Simulation summary

thermal ALD of Rh on Rh(100) from Rh(acac)(CO)2, then O2, doses: 10 Pa for 2 s then 100 Pa for 10 s, with 5 s purges, acac: acetylacetonate | a mean-field microkinetic model on RPBE//rev-vdW-DF2 (worse than guessing on published processes) (remark: this model missed its lab check; the model has no sink for the precursor's carbon, so any that stays limits growth; saturation is unsure, as dense layers rebuild the surface) | onset temperature of the ALD window in a scan from 50 to 400 °C 100 °C